Calculated properties

| compound | symmetry | system | lab value | functional | calculated energy gap [eV] |
|---|---|---|---|---|---|
| monoclinic WNb4 | C2/m | - | - | r2SCAN meta-GGA | 0.00 |
| tetragonal Zr4GaB | P4/mcc | same cell size and shape as Ta4GaB | - | DFT (PBEsol) | 0.00 |
| monoclinic Zn2Si2P3Bi | C2 | - | - | M05 | 2.07 |
| trigonal InGaP2 | P3m1 | -1.5% (0001) biaxial strain | unstrained Ga0.5In0.5P (alloy, F-43m): band gap = 1.92 eV (298 K, totally disordered alloy, near 1:1 Ga:In) | GLLB-SC | 1.34 |
| KGaSe2 | I-42d | on the lattice of KInSe2 | - | DD-r²SCANH | 2.96 |
| monoclinic C6H2Cl2O4 | P21/c | at 3 gigapascals | - | PBEsol+D3(BJ) | 0.42 |
| monoclinic VZn2 | C2/m | same cell size and shape as VAu2 | - | DFT (PBEsol) | 0.00 |
| tetragonal MgPd4Zn4 | I4/mmm | - | - | DFT (PBEsol) | 0.00 |